First-principles data

Formula & Method & Remark & Allen-Feldman thermal conductivity at 300 K [W/(m K)] & Thermal diffusivity at 300 K [mm²/s] \\
\hline
amorphous Al57B35Si8 oxide & r²SCAN+rVV10 & a learned potential made the glass; this method failed its lab check; its conductivities tend to be low & 1.03 & 0.468 \\